DFT results

At the PBEsol level, a (100) slab of CuYSb2 (space group #129) (6.4 Å thin film) shows a density of states within about 0.2 eV of the Fermi energy of 0.536 states/eV per atom.